At the HSE06 level, V2CrFe [Fm-3m] shows a density of states within about 0.2 eV of the Fermi level of 0.226 states/eV per atom and a mean Fermi velocity of 4.195 10⁵ m/s.